Computed values

[r²SCAN+rVV10] Sc5Se8 (C2/m): 3d-projected electron count per Sc site in the occupied bands = 1.7, 4p-projected electron count per Se site in the occupied bands = 4.7, DOS-weighted average of E − EF over occupied Se 4p states = -1.90 eV
[r2SCAN meta-GGA] Y2(CN2)NCl (Cmmm): average Bader volume of Y = 13.9 Å3, average Bader volume of C = 6.1 Å3, average Bader volume of N = 15.9 Å3, average Bader volume of Cl = 28.1 Å3
[r2SCAN meta-GGA] CaPd4Sb2 (P42/mnm) (remark: metallic, and in good metals electrons carry most of the heat): ratio of bulk modulus to shear modulus = 3.57, longitudinal sound velocity = 4.21 km/s, transverse wave speed cT = 1.90 km/s, Debye-averaged speed of sound = 2.15 km/s, Debye characteristic temperature = 237 K, minimum lattice thermal conductivity κ_min = 0.61 W/m-K
[r2SCAN meta-GGA] Pd2Cu3Zn (C2/m): average Bader charge of Pd = -0.34 e, average Bader charge of Cu = 0.07 e, average Bader charge of Zn = 0.46 e
[r²SCAN+rVV10] Rb3KCu2Sb2 (Pm): energy separation between the two highest valence bands = 0.32 eV
[r²SCAN+rVV10] CsAuPuTe3 (P21/m): Cs-site Vzz = 3.72 ×10²¹ V/m², Cs quadrupolar asymmetry parameter ηQ = 0.36, abs(CQ) for Cs = 0.309 MHz, frequency of the uppermost Cs NQR line = 0.065 MHz
[r2SCAN meta-GGA] scheelite calcium tungsten oxide: electron DOS mass mde = 3.8 m₀, effective DOS Nc (T = 300 K) = 1.8e+20 per cm³, energy separation to the next conduction band = 0.16 eV, effective mass of a hole (m*h) = 3.2 m₀, density-of-states mass md* for holes = 6.4 m₀, effective density of states at the valence band edge at 300 K = 4.1e+20 per cm³
[r²SCAN+rVV10] RbNaAl2Br8 (R-3): ab-plane effective electron mass = 0.35 m₀, electron effective mass along [001] = 0.40 m₀